Crystal & System & Functional & Remark & Result \\
\hline
surface reaction of acac ligands with adsorbed HCOOH to adsorbed Hacac and HCOO on Ir(100) & Hacac: acetylacetone (enol), acac: acetylacetonate & RPBE//rev-vdW-DF2 & the barrier may be too low, as DFT didn't follow the whole path; a lower minimum lies just before the saddle & E$_{a}$ relative to separately adsorbed reactants 0.53 eV \\
*WCl$_{6}$ + *H → *WCl$_{5}$ + *HCl on W(110) & - & RPBE//rev-vdW-DF2 & only an estimate, as no saddle converged; further bonds break past the saddle & E$_{a}$ relative to separately adsorbed reactants 0.42 eV \\
reaction Rh(MeCp)* + O* → Rh* + cyclo[C(CH3)(O)CHCHCHCH]* on Rh(100) & - & r2SCAN+rVV10//rev-vdW-DF2 & the same calculation in rev-vdW-DF2 missed its lab check; a ligand is bound by another atom than usual; an adsorbate's ring lies on the surface, and has nearly left its metal; the saddle is only one stage's, and another may be higher; DFT didn't follow the whole path & E$_{a}$ relative to separately adsorbed reactants 2.06 eV \\
*Co(CH$_{2}$CHCH$_{2}$)(CO)$_{3}$ + *O → *Co(CH$_{2}$CHCH$_{2}$)(CO)$_{2}$ + *CO$_{2}$ on Co(0001) & - & RPBE//rev-vdW-DF2 & a ligand is bound by another atom than usual; the saddle is only one stage's, and another may be higher; DFT didn't follow the whole path & E$_{a}$ relative to separately adsorbed reactants 1.43 eV \\
Langmuir–Hinshelwood reaction between N$_{2}$H$_{4}$* and I* giving NH$_{2}$NH* and HI* on Mo/N-terminated beta-Mo$_{2}$N(001) & - & rev-vdW-DF2 & this method missed its lab check & E$_{a}$ relative to separately adsorbed reactants 2.06 eV \\
step Al(CH$_{3}$)(ad) + H(ad) → Al(ad) + CH$_{4}$(ad) on the Al termination of Ni$_{2}$Al$_{3}$(10-11) & - & RPBE//rev-vdW-DF2 & - & E$_{a}$ relative to separately adsorbed reactants 1.82 eV \\
reaction Ti(NH2)Cp2* + H* → Ti(NH2)(Cp)* + CpH* on N/Ti-terminated TiN(100) & - & optB88-vdW//rev-vdW-DF2 & the same calculation in rev-vdW-DF2 missed its lab check; the saddle is only one stage's, and another may be higher; the barrier may be far too high, as the path may not begin at the reactant's lowest pose; DFT didn't follow the whole path & E$_{a}$ relative to separately adsorbed reactants 1.14 eV \\
Ni(tmeda)Cl$_{2}$* + Si* → Ni(tmeda)Cl* + SiCl* on the Ni(111) surface & tmeda: tetramethylethylenediamine & r2SCAN+rVV10//rev-vdW-DF2 & the same calculation in rev-vdW-DF2 missed its lab check; the path may rise further; only an estimate, as no saddle converged; the top lies below the separated reactants or products & E$_{a}$ relative to separately adsorbed reactants -0.14 eV \\
the reaction AlH(CH3)2Cl* + Cu* → Al(CH3)2Cl* + CuH* on Al/Cu-terminated η2-CuAl(001) (axes b < c < a) & - & optB88-vdW//rev-vdW-DF2 & the same calculation in rev-vdW-DF2 missed its lab check; the saddle is only one stage's, and another may be higher; DFT didn't follow the whole path & E$_{a}$ relative to separately adsorbed reactants 0.70 eV \\
reaction Sc(N(CH3)2)3* + H* → Sc(N(CH3)2)2* + HN(CH3)2* on Al/Sc-terminated Al3Sc(111) precovered with 10.3 H per nm² & in-plane cell area 2.03 nm² & optB88-vdW//rev-vdW-DF2 & the same calculation in rev-vdW-DF2 missed its lab check on clean surfaces' barriers; the surface itself rearranges; the barrier may be too low, as DFT didn't follow the whole path; DFT didn't follow the whole path & E$_{a}$ relative to separately adsorbed reactants 0.98 eV \\
the reaction SiH4* + Br* → SiH3* + HBr* on Sc/Si-terminated ScSi(010) (axes c < a < b) & - & optB88-vdW//rev-vdW-DF2 & the same calculation in rev-vdW-DF2 missed its lab check & E$_{a}$ relative to separately adsorbed reactants 2.56 eV \\
surface reaction N$_{2}$H$_{4}$(ads) + Cl(ads) → NH$_{2}$NH(ads) + HCl(ads) on Ru(0001) bearing 5.9 preadsorbed Cl per nm² & in-plane cell area 1.02 nm² & RPBE//rev-vdW-DF2 & - & E$_{a}$ relative to separately adsorbed reactants 1.75 eV; activation energy of the reverse reaction from the separately adsorbed products 0.77 eV \\
the reaction NH3* + O* → NH2* + OH* on Si-terminated Mo5Si3(110) & - & optB88-vdW//rev-vdW-DF2 & the same calculation in rev-vdW-DF2 missed its lab check; the barrier may be too low, as DFT didn't follow the whole path & E$_{a}$ relative to separately adsorbed reactants 0.91 eV \\
reaction IrCl(CO)3* + H* → Ir(CO)3* + HCl* on Si-terminated IrSi(011) (axes b < a < c) precovered with 10.2 H per nm² & in-plane cell area 1.57 nm² & RPBE//rev-vdW-DF2 & the layer rearranges into a higher form than its reference, and a lower one may exist; only an estimate, as no saddle converged & E$_{a}$ relative to separately adsorbed reactants 1.38 eV; transition-state energy relative to that on the clean surface, both referenced to the gas phase 1.37 eV \\
reaction Pt(CH3)3(Cp)* + O* → Pt(CH3)3* + cyclo[CH(O)CHCHCHCH]* on Pt(111) & - & r2SCAN+rVV10//rev-vdW-DF2 & the same calculation in rev-vdW-DF2 missed its lab check; only an estimate, as no saddle converged & E$_{a}$ relative to separately adsorbed reactants 0.65 eV \\
reaction ZrCp2Cl* + AlH3Cl* → ZrHCp2Cl* + AlH2Cl* on Al-terminated D023-ZrAl3(110) & - & r2SCAN+rVV10//rev-vdW-DF2 & the same calculation in rev-vdW-DF2 missed its lab check; the path may rise further; the barrier may be far too high, as the path may not begin at the reactant's lowest pose; only an estimate, as no saddle converged; further bonds break past the saddle & E$_{a}$ relative to separately adsorbed reactants 0.76 eV \\
the reaction NiCl2* + Si* → NiCl* + SiCl* on Ni-terminated δ-Ni2Si(100) (axes b < a < c) precovered with 13.4 Si per nm² & 1.05 nm² cell & RPBE//rev-vdW-DF2 & the surface itself rearranges; it may split as it lands; the barrier may be too low, as DFT didn't follow the whole path & E$_{a}$ relative to separately adsorbed reactants 0.35 eV \\
the reaction HF* + O* → OH* + F* on Al/Cu-terminated θ-CuAl2(101) & - & optB88-vdW//rev-vdW-DF2 & the same calculation in rev-vdW-DF2 missed its lab check & E$_{a}$ relative to separately adsorbed reactants 0.04 eV \\
reaction Ti(CH3)2Cp2* + H* → Ti(CH3)Cp2* + CH4* on Si/Ti-terminated C54-TiSi2(131) (axes a < b < c) & - & RPBE//rev-vdW-DF2 & only an estimate, as no saddle converged & E$_{a}$ relative to separately adsorbed reactants 0.61 eV \\
surface reaction MoO$_{2}$Cl$_{2}$(ads) + Si(ads) → MoO$_{2}$Cl(ads) + SiCl(ads) on Mo(321) bearing 5.4 preadsorbed Si per nm² & in-plane cell area 1.11 nm² & RPBE//rev-vdW-DF2 & it may split as it lands; the barrier may be too low, as DFT didn't follow the whole path & E$_{a}$ relative to separately adsorbed reactants 0.84 eV \\
reaction H2* + Cl* → HCl* + H* on Si-terminated TaSi2(10-12) precovered with 9.2 Cl per nm² & in-plane cell area 1.53 nm² & RPBE//rev-vdW-DF2 & the surface itself rearranges; the layer rearranges into a lower form than its reference; the layer rearranges into a higher form than its reference, and a lower one may exist; an adsorbed state may be short-lived; the layer has a lower arrangement that the search missed; may include a further rebuilding of the surface; the layer is metastable & E$_{a}$ relative to separately adsorbed reactants 1.44 eV \\
the reaction AlCl2* + NiCl2* → AlCl3* + NiCl* on Al-terminated NiAl(100) & - & optB88-vdW//rev-vdW-DF2 & the same calculation in rev-vdW-DF2 missed its lab check; the saddle has no imaginary mode on a rigid slab; the saddle is only one stage's, and another may be higher; DFT didn't follow the whole path & E$_{a}$ relative to separately adsorbed reactants 0.29 eV \\
the reaction Ni(CH2CHCH2)(Cp)* + H* → Ni(Cp)* + CH3CHCH2* on Ni/Si-terminated NiSi(010) (axes b < a < c) & - & r2SCAN+rVV10//rev-vdW-DF2 & the same calculation in rev-vdW-DF2 missed its lab check; a lower path, on which other bonds change too, may exist; the barrier may be far too high, as the path may not begin at the reactant's lowest pose; only an estimate, as no saddle converged & E$_{a}$ relative to separately adsorbed reactants 1.26 eV \\
reaction Cu(Cp)* + O* → Cu(cyclo[CCHCHCHCH])* + OH* on Cu(111) & - & optB88-vdW//rev-vdW-DF2 & the same calculation in rev-vdW-DF2 missed its lab check & E$_{a}$ relative to separately adsorbed reactants 1.08 eV \\
surface step SiH$_{4}$* + F* → SiH$_{3}$* + HF* on the Si-terminated (112) surface of tetragonal MoSi$_{2}$ with 16.9 pre-adsorbed F per nm² & in-plane cell area 1.24 nm² & RPBE//rev-vdW-DF2 & the surface itself rearranges; the layer has a lower arrangement that the search missed; the layer rearranges into a lower form than its reference; may include a further rebuilding of the surface; the barrier may be too low, as DFT didn't follow the whole path & E$_{a}$ relative to separately adsorbed reactants 2.64 eV \\
Langmuir–Hinshelwood step ZrF$_{4}$* + H* → ZrF$_{3}$* + HF* on Si-terminated ZrSi$_{2}$(021) (axes c < a < b) & - & RPBE//rev-vdW-DF2 & the path's real top is probably higher; only an estimate, as no saddle converged & E$_{a}$ relative to separately adsorbed reactants 1.60 eV \\
reaction Ru(acac)2(CO)2* + H* → Ru(acac)(CO)2* + Hacac* on Al-terminated RuAl(100) & Hacac: acetylacetone (enol), acac: acetylacetonate & optB88-vdW//rev-vdW-DF2 & the same calculation in rev-vdW-DF2 missed its lab check; the barrier may be too low, as DFT didn't follow the whole path; the barrier may be far too high, as the path may not begin at the reactant's lowest pose; only an estimate, as no saddle converged & E$_{a}$ relative to separately adsorbed reactants 1.88 eV \\
reaction Nb(CH$_{3}$)$_{3}$Cl$_{2}$* + H* → Nb(CH$_{3}$)$_{3}$Cl* + HCl* on Si-terminated NbSi$_{2}$(10-12) precovered with 9.8 H per nm² & in-plane cell area 1.53 nm² & optB88-vdW//rev-vdW-DF2 & the same calculation in rev-vdW-DF2 missed its lab check on clean surfaces' barriers; the layer rearranges into a higher form than its reference, and a lower one may exist; the barrier may be too low, as DFT didn't follow the whole path; DFT didn't follow the whole path & E$_{a}$ relative to separately adsorbed reactants 1.70 eV \\
the reaction H2* + Cl* → HCl* + H* on Al-terminated Al3Ta(110) precovered with 8.6 Cl per nm² & 1.4 nm² cell & rev-vdW-DF2 & this method missed its lab check on clean surfaces' barriers; the surface itself rearranges; an adsorbed state may be short-lived; the layer has a lower arrangement that the search missed; may include a further rebuilding of the surface & E$_{a}$ relative to separately adsorbed reactants 1.76 eV \\
reaction H2* + Cl* → HCl* + H* on Si-terminated PtSi(011) (axes b < a < c) precovered with 6.3 Cl per nm² & in-plane cell area 1.58 nm² & RPBE//rev-vdW-DF2 & the layer rearranges into a higher form than its reference, and a lower one may exist & E$_{a}$ relative to separately adsorbed reactants 1.10 eV \\
reaction Hf(CH3O)(MeCp)2(CH3)* + H* → Hf(CH3O)(MeCp)2* + CH4* on Si-terminated HfSi(210) (axes b < c < a) & - & rev-vdW-DF2 & this method missed its lab check & E$_{a}$ relative to separately adsorbed reactants 1.81 eV \\
reaction Hf(CH3)2Cp2* + H* → Hf(CH3)Cp2* + CH4* on Hf/N-terminated HfN(100) & - & r2SCAN+rVV10//rev-vdW-DF2 & the same calculation in rev-vdW-DF2 missed its lab check; an adsorbed state has a lower form, perhaps behind a barrier; further bonds break past the saddle & E$_{a}$ relative to separately adsorbed reactants 1.92 eV \\